First-principles data

Crystal & System & Functional & Remark & Result \\
\hline
otherwise clean Si(001)-2×1 & reaction Si2H5* → SiH2* + SiH3* (decomposition of an adsorbed fragment; the group's SiH3 moves to a surface Si atom that is three or more bonds from its site, and its Si atom bonds to a surface Si atom that is two bonds from its site) at the two atoms of one dimer (Si-Si2H5 and Si-H), 2.36 nm² cell & RPBE//r2SCAN+rVV10 & r2SCAN+rVV10 missed its lab check on barriers; a state with two lone dangling bonds may have a lower, spin-polarized form; other bonds change too & reaction barrier 1.65 eV; reverse activation energy 2.00 eV \\
noncrystalline SiO2 surface with 4.1 OH per 100 Å² & etch step (*O)Si(OH)3 + HCOOH(g) → *OH + Si(OCHO)(OH)3(g) (HCOOH breaking the last Si-O back bond; once the site has reacted with 2 H2O), at the Si that starts bonded to O at 1.61, O at 1.61, O at 1.63 and O at 1.65 Å, whose 1.63 Å bond breaks, 1.45 nm² cell & r2SCAN+rVV10 & this method missed its lab check on barriers; a higher saddle may lie on the way; one patch of a glass that a learned potential made; one site of one small amorphous model; the surface is metastable, as it has a lower form & reaction barrier measured from the adsorbed initial state 1.64 eV; E(TS) − E(separated reactants) 0.66 eV; backward barrier from the surface-bound products 1.13 eV; largest forward energy span between any two states of the reaction profile, including desorption 1.75 eV \\
biaxially strained (+3.0%) clean Si(001)-(2×1) & reaction Ge (second layer) + Si (top layer) → Ge (top layer) + Si (second layer) (direct exchange between the top two layers; the two bonded atoms swap places directly, with no adatom or vacancy to help), 2.51 nm² cell & HSE06-D3(BJ)//r2SCAN+rVV10 & not checked against measurements; a bare dimer is flat rather than buckled in some state; a higher saddle may lie on the way; a structure isn't fully relaxed; its electronic state is in doubt; on this stretched face a flat dimer may be lower; other bonds change too & reaction barrier 1.84 eV; Eb,rev from an intermediate state 2.09 eV \\
bare Ru(0001) slab & reaction Hacac → acac* + H* (by O-H scission; Hacac = acetylacetone (enol)), 1.01 nm² cell & optB88-vdW//r2SCAN+rVV10 & r2SCAN+rVV10 missed its lab check on barriers & energy barrier with respect to the adsorbed state 0.84 eV; apparent barrier (transition state vs. separated reactants) -0.68 eV \\
a-Si3N4 slab terminated by NH2 (4.3 nm⁻²) and NH (4.3 nm⁻²) & reaction CoCp(CO)2 → Co(C5H5)(CO)* + CO (CoCp(CO)2 = dicarbonyl(cyclopentadienyl)cobalt), 1.16 nm² cell & HSE06-D3(BJ)//r2SCAN+rVV10 & r2SCAN+rVV10 missed its lab check on barriers; a spin crossing wasn't calculated; its edge-sharing tetrahedra may be unusually reactive; its electronic state is in doubt; one patch of a glass that a learned potential made; the slab has a lower form & energy barrier with respect to the adsorbed state 1.18 eV; apparent barrier (transition state vs. separated reactants) 0.36 eV \\
HfO2 (amorphous, bare surface) & reaction aniline → NHPh* + H* (by N-H scission), 1.19 nm² cell & r2SCAN+rVV10 & this method missed its lab check on barriers; one patch of a glass that a learned potential made & energy barrier with respect to the adsorbed state 0.57 eV; apparent barrier (transition state vs. separated reactants) -1.57 eV \\
non-crystalline Al2O3 with 7.2 surface OH groups per square nanometer & reaction O-H* + Si(nBu)(OH)3 → O-Si(nBu)(OH)2* + H2O (Si(nBu)(OH)3 = butyltrihydroxysilane), 1.11 nm² cell & rev-vdW-DF2//r2SCAN+rVV10 & r2SCAN+rVV10 missed its lab check on barriers; a lower path may exist; one patch of a glass that a learned potential made; the saddle covers only part of the step; the slab has a lower form & energy barrier with respect to the adsorbed state 1.22 eV; apparent barrier (transition state vs. separated reactants) -0.64 eV \\